Crystal	System	Theory	Remark	Initial-state Zn 1s binding-energy shift (relative to its element's mean in the defect-free film) [eV]	Initial-state Zn 1s binding-energy shift (relative to the same atom without the defect) [eV]
amorphous InGaZnO4	Zn atom (bonded to 4 O; 3.89 Å from the defect) at an O vacancy holding one H (charge +1; as H on metal; the missing O was bonded to 2 In, 1 Ga and 1 Zn; nearest metals Ga at 2.0 Å, In at 2.3 Å, Zn at 2.3 Å, In at 2.4 Å and Zn at 3.3 Å)	r2SCAN	not checked against measurements; a learned potential made the glass; without the cell's charged background, about 0.2 eV higher per unit of positive charge; with the core hole its sign may differ	0.76	0.20
a-GaZnO (Ga:Zn = 1:5)	Zn atom (bonded to 4 O; 3.68 Å from the defect) at interstitial H (charge -1; as H on metal; nearest metals Zn at 1.6 Å, Zn at 1.8 Å, Zn at 1.9 Å, Zn at 3.3 Å and Zn at 3.4 Å)	r2SCAN	not checked against measurements; a learned potential made the glass; usually not the lowest form at this charge; without the cell's charged background, about 0.2 eV higher per unit of positive charge; with the core hole its sign may differ	0.27	0.04
a-InZnO (In:Zn = 1:3)	Zn atom (bonded to 5 O; to 4 O without the defect; 3.03 Å from the defect) at interstitial H (charge -1; as H on metal; nearest metals Zn at 1.6 Å, Zn at 1.9 Å, In at 2.9 Å, Zn at 3.0 Å and Zn at 3.0 Å)	r2SCAN	not checked against measurements; a learned potential made the glass; usually not the lowest form at this charge; without the cell's charged background, about 0.2 eV higher per unit of positive charge; with the core hole its sign may differ	-0.32	-0.39
amorphous In-Ga-Zn oxide (In:Ga:Zn = 1:1:2)	Zn atom (neighbours O at 1.97, 2.03 and 2.11 Å; H at 1.64 Å; nearest metal Zn at 2.77 Å; 1.64 Å from the defect) at interstitial H (charge -1; as H on metal; nearest metals Zn at 1.6 Å, Zn at 1.9 Å, Zn at 2.6 Å, Ga at 2.8 Å and Zn at 3.2 Å)	r2SCAN	not checked against measurements; a learned potential made the glass; usually not the lowest form at this charge; without the cell's charged background, about 0.2 eV higher per unit of positive charge; with the core hole its sign may differ	1.01	0.37
amorphous In-Ga-Zn oxide (In:Ga:Zn = 1:1:4)	Zn atom (bonded to 4 O; 3.67 Å from the defect) at an O vacancy holding one H (charge -1; as H on metal; the missing O was bonded to 2 Ga and 1 Zn; nearest metals Ga at 1.8 Å, Zn at 1.9 Å, Ga at 2.7 Å, Ga at 3.1 Å and Ga at 3.4 Å)	r2SCAN	not checked against measurements; a learned potential made the glass; it may ionize in a larger cell; metals trap two of the electrons, and in HSE06 such forms are almost never as stable as charge +1; without the cell's charged background, about 0.2 eV higher per unit of positive charge; with the core hole its sign may differ	-0.14	-0.07
amorphous Ga-Zn oxide (Ga:Zn = 1:1)	Zn atom (bonded to 4 O; 3.97 Å from the defect) at interstitial H (charge -1; as a hydroxyl; nearest metals Ga at 2.2 Å, Ga at 2.4 Å, Zn at 2.4 Å, Zn at 2.6 Å and Zn at 2.7 Å)	r2SCAN	not checked against measurements; a learned potential made the glass; metals trap two of the electrons, and in HSE06 such forms are almost never as stable as charge +1; includes a lasting rearrangement of the glass; without the cell's charged background, about 0.2 eV higher per unit of positive charge; with the core hole its sign may differ	-0.42	-0.08